* ZnTlAlS3Te (P1): r2SCAN meta-GGA electron effective mass 0.24 mₑ
* V5Pd (#123): PBEsol+SOC calculated energy gap 0.00 eV
* LiCuIn2Te2Se2 (Fmm2): HSE06 hybrid DFT formation energy -0.68 eV/atom
* 1T-PdSe2, sheared by +2.25% between the [0001] and [1-100] axes: revTPSS DOS within ~0.2 eV of E_F 0.395 states/eV per atom, ⟨v_F⟩ 5.522 10⁵ m/s, elastic strain energy 0.742 meV/atom, stress in shear 0.527 GPa
* LiAg2Si (Fm-3m): r2SCAN meta-GGA lowest zone-center optical phonon frequency (negative if imaginary) 96.31 cm^-1, λ_ep 0.376, electron mean free path λ (300 K) 13.34 nm
* VZn5 (P2/m), on the lattice of ZrZn5: HSE06 hybrid DFT lowest zone-center optical phonon frequency (negative if imaginary) 92.77 cm^-1
* Pb4As2ClBr (#10): r2SCAN meta-GGA (remark: without LO-TO splitting) highest-frequency Γ mode without LO–TO splitting 165 cm^-1
* Pd7Cd (#225), uniaxial strain ∥ [110]: +2.4%: r2SCAN+D3(BJ) atomic volume 15.2 Å³ per atom
* GeSnS3Te (#156): r2SCAN+D3(BJ) atomic volume 23.1 Å³ per atom
* TiSeTe (#164): r2SCAN+rVV10 lowest zone-center optical phonon frequency (negative if imaginary) 27.04 cm^-1
* Mo2GaC MAX phase: r2SCAN meta-GGA DOS within ~0.2 eV of E_F 0.537 states/eV per atom, energy relative to the R3m phase -2.58 meV/atom
* SrGaH5 (#4): HSE06 hybrid DFT (remark: doubtful: it includes the strain energy of another functional's geometry) formation energy -0.26 eV/atom